Calculated properties

C dangling bond (backed by three Si) near the interface of nitrided SiO2 on 4H-SiC(11-20), site 0.8 Å into 4H-SiC from slab interface 2 | DFT-HSE06 (remark: one site in one model) | net spin moment (charge state +1) 0.00 μB | length of the C atom's shortest bond, to Si (charge state +1) 1.865 Å | intrinsic atomic orbital (IAO) charge of the C atom (charge state +1) -0.61 e